DFT results

orthorhombic SnPtRuMg (No. 47) was studied in DFT (r2SCAN), where its total m_s (with SOC) equals 0.00 μB per formula unit.

Within DFT (r2SCAN), rhombohedral HfK6F12 (No. 148) is found to have a total m_s (with SOC) of 2.00 μB per formula unit.